Calculated properties

We ran RPBE on r²SCAN geometries on vacancy-mediated migration of La in OsAl (Pm-3m) (substitutional on the Al site, paired with an Al vacancy, chemical potentials limited by the elemental phases or spontaneous vacancy formation, competing compounds neglected) (remark: the same calculation in r2SCAN missed its lab check; an upper bound; diffusion in real samples may be far faster) and found that its Q with thermal equilibrium vacancies (Os-rich limit) is 5.20 eV and its Q with thermal equilibrium vacancies (Al-rich limit) is 5.93 eV. We ran optB86b-vdW on r²SCAN geometries on Si migration by the vacancy mechanism in V2N (P-31m) (on V's site, paired with a vacancy of V, rich limits set by the pure elements or spontaneous vacancies, ignoring other compounds) (remark: the same calculation in r2SCAN missed its lab check; diffusion in real samples may be far faster) and found that its Q with thermal equilibrium vacancies (V-rich limit) is 4.89 eV and its Q with thermal equilibrium vacancies (N-rich limit) is 3.25 eV. When Bi migration by the vacancy mechanism in RhAl (Pm-3m) (on Rh's site, paired with a vacancy of Rh, rich limits set by the pure elements or spontaneous vacancies, ignoring other compounds) is calculated with optB86b-vdW on r²SCAN geometries (remark: the same calculation in r2SCAN missed its lab check; may not be converged with the cell's size; an upper bound; diffusion in real samples may be far faster), the Q with thermal equilibrium vacancies (Rh-rich limit) is 4.52 eV and the Q with thermal equilibrium vacancies (Al-rich limit) is 2.79 eV. We ran RPBE on r²SCAN geometries on vacancy-mediated migration of Ta in VN (P-6m2) (substitutional on the V site, paired with a V vacancy, chemical potentials limited by the elemental phases or spontaneous vacancy formation, competing compounds neglected) (remark: the same calculation in r2SCAN missed its lab check; diffusion in real samples may be far faster) and found that its Q with thermal equilibrium vacancies (V-rich limit) is 6.50 eV and its Q with thermal equilibrium vacancies (N-rich limit) is 4.55 eV. When vacancy-mediated migration of Hf in Ag (Fm-3m) (replacing silver, with a silver-site vacancy as its partner) is calculated with RPBE on r²SCAN geometries (remark: the same calculation in r2SCAN missed its lab check on differences between solutes), the diffusion activation energy at the equilibrium vacancy concentration is 1.54 eV and the Ea for diffusion at constant cv is 0.90 eV. We ran optB86b-vdW on r²SCAN geometries on vacancy-mediated migration of Au in NbC (Fm-3m) (substitutional on the Nb site, paired with a Nb vacancy, chemical potentials limited by the elemental phases or spontaneous vacancy formation, competing compounds neglected) (remark: the same calculation in r2SCAN missed its lab check; an upper bound; diffusion in real samples may be far faster) and found that its Q with thermal equilibrium vacancies (Nb-rich limit) is 5.86 eV and its Q with thermal equilibrium vacancies (C-rich limit) is 5.73 eV. We ran RPBE on r²SCAN geometries on vacancy-mediated migration of Nb in V2AlC (P6_3/mmc) (replacing aluminum, with an aluminum-site vacancy as its partner) (remark: the same calculation in r2SCAN missed its lab check; diffusion in real samples may be far faster) and found that its Q with thermal equilibrium vacancies (relative to bulk Al) is 3.73 eV. We ran PBEsol on r²SCAN geometries on vacancy-mediated migration of Os in Ti (P6_3/mmc) (replacing titanium, with a titanium-site vacancy as its partner) (remark: the same calculation in r2SCAN missed its lab check on differences between solutes; a lower path may be missing) and found that its diffusion activation energy at the equilibrium vacancy concentration is 2.83 eV and its Ea for diffusion at constant cv is 0.61 eV. When vacancy-mediated migration of Sc in MoP (P-6m2) (substitutional on the Mo site, paired with a Mo vacancy, chemical potentials limited by the elemental phases or spontaneous vacancy formation, competing compounds neglected) is calculated with optB86b-vdW on r²SCAN geometries (remark: the same calculation in r2SCAN missed its lab check; a structure wasn't relaxed in its final electronic state; diffusion in real samples may be far faster), the Q with thermal equilibrium vacancies (Mo-rich limit) is 6.11 eV and the Q with thermal equilibrium vacancies (P-rich limit) is 4.74 eV. We ran r²SCAN on vacancy-mediated migration of Cr in Mo2C (Pbcn) (on the Mo site, paired with a V_Mo, axes a < c < b, rich limits from the pure elements or spontaneous vacancy formation, competing phases ignored) (remark: this method missed its lab check; diffusion in real samples may be far faster) and found that its Q with thermal equilibrium vacancies (Mo-rich limit) is 4.98 eV and its Q with thermal equilibrium vacancies (C-rich limit) is 4.73 eV. We ran r²SCAN on vacancy-mediated migration of Bi in NbN (P-6m2) (substitutional on the N site, paired with a N vacancy, chemical potentials limited by the elemental phases or spontaneous vacancy formation, competing compounds neglected) (remark: this method missed its lab check; an upper bound; diffusion in real samples may be far faster) and found that its Q with thermal equilibrium vacancies (Nb-rich limit) is 5.65 eV and its Q with thermal equilibrium vacancies (N-rich limit) is 8.31 eV. We ran optB86b-vdW on r²SCAN geometries on V migration by the vacancy mechanism in ScAl (Pm-3m) (on Al's site, paired with a vacancy of Al, rich limits set by the pure elements or spontaneous vacancies, ignoring other compounds) (remark: the same calculation in r2SCAN missed its lab check; the whole cell distorts, so it may depend on the cell's size; an upper bound; diffusion in real samples may be far faster) and found that its Q with thermal equilibrium vacancies (Sc-rich limit) is 3.19 eV and its Q with thermal equilibrium vacancies (Al-rich limit) is 4.14 eV.